DFT results

Within DD-PBE0 on HSE06 geometries, W on Si's site in 3C-SiC (space group F-43m) (3C polytype, charge +1, spin 1/2, about D2d symmetry, nucleus: Si with 4 C at 1.88 to 1.89 Å, 5.34 Å from the atom with the most spin, mean of 8 alike) is found to have a spin-up minus spin-down electron count in the atom's Voronoi cell of 0.001 electrons.
Within PBEsol on HSE06 geometries, Si on Hf's site next to Zr on Hf's site in HfO2 (space group Pca21) (charge -1, spin 1/2, about C1 symmetry, nucleus: Si with 3 O at 1.68 to 1.71 Å, part of the defect and with the most spin) (remark: the electron may be partly the host's own) is found to have a spin-up minus spin-down electron count in the atom's Voronoi cell of 0.551 electrons.